Computed values

Within r2SCAN meta-GGA, an N vacancy with added H near the interface of SiO$_{2}$ on the polar faces of GaN (5.9 Å into the GaN from interface 2, the N face, (000-1), of GaN against SiO2) (remark: one site in one model; a metastable level in HSE06; the passivant doesn't stay bonded at the defect; an unsure charge correction; its depth differs with its charge; the same calculation in HSE06 missed its lab check) is found to have a thermodynamic charge transition level ε(+4/+3) referenced to the GaN valence band maximum of 0.15 eV.

Within HISS, a Si dangling bond with three N back-bonds and added SH near the Si$_{3}$N$_{4}$ interface on the polar faces of GaN (1.0 Å into the amorphous Si3N4 from interface 2, the N face, (000-1), of GaN against Si3N4) (remark: one site in one model; a lower structure may be missing; the passivant also bonds to other atoms; the passivant doesn't stay bonded at the defect; the defect moves or rebonds away from this site; a nearby site is lower; a lower state of another sort isn't counted; the same calculation in HSE06 missed its lab check) is found to have a thermodynamic charge transition level ε(+2/0) referenced to the GaN valence band maximum of 2.70 eV.

Within r2SCAN meta-GGA, an N vacancy in the interfacial region of pseudomorphic Al$_{0.5}$Ga$_{0.5}$N on GaN(0001) (3.5 Å into the Al0.5Ga0.5N from interface 1, the Ga face, (0001), of GaN against Al0.5Ga0.5N, at a site bonded to 2 Al + 2 Ga) (remark: one site in one model; one charge is only metastable; the same calculation in HSE06 missed its lab check) is found to have a thermodynamic charge transition level ε(+1/0) referenced to the GaN valence band maximum of 2.66 eV and a thermodynamic charge transition level ε(0/-1) referenced to the GaN valence band maximum of 3.04 eV.

O on N's site with added H near the interface of Al2O3 on GaN(0001) (4.1 Å into the GaN from interface 1, the Ga face, (0001), of GaN against Al2O3) was studied in r2SCAN meta-GGA (remark: one site in one model; one charge is only metastable; the passivant doesn't stay bonded at the defect; its depth differs with its charge; the same calculation in HSE06 missed its lab check), where its thermodynamic charge transition level ε(+2/+1) referenced to the GaN valence band maximum equals 3.26 eV.

a Ga dangling bond (backed by three N) with added NH2 near the interface of Al2SiO5 on GaN(0001) (0.8 Å into the GaN from interface 1, the Ga face, (0001), of GaN against Al2SiO5) was studied in r2SCAN meta-GGA (remark: one site in one model; one charge is only metastable; a lower structure may be missing; the passivant also bonds to other atoms; its depth differs with its charge; the same calculation in HSE06 missed its lab check), where its thermodynamic charge transition level ε(+1/0) referenced to the GaN valence band maximum equals -0.10 eV.

Within TASK, a Ga vacancy near the interface between HfO$_{2}$ and GaN(0001) (1.6 Å into the GaN from interface 2, the N face, (000-1), of GaN against HfO2, at a site bonded to 4 N) (remark: one site in one model; a metastable level in HSE06; the defect moves or rebonds away from this site; includes a wider rearrangement of the stack; not converged with the cell's size; the same calculation in HSE06 missed its lab check) is found to have a thermodynamic charge transition level ε(+4/+3) referenced to the GaN valence band maximum of 0.01 eV.

Within TASK, the nitrogen vacancy with added hydrogen near the interface of pseudomorphic Al$_{0.25}$Ga$_{0.75}$N on GaN(0001) (1.0 Å into the Al0.25Ga0.75N from interface 1, the Ga face, (0001), of GaN against Al0.25Ga0.75N) (remark: one site in one model; the passivant doesn't stay bonded at the defect; the same calculation in HSE06 missed its lab check) is found to have a thermodynamic charge transition level ε(+2/0) referenced to the GaN valence band maximum of 1.93 eV.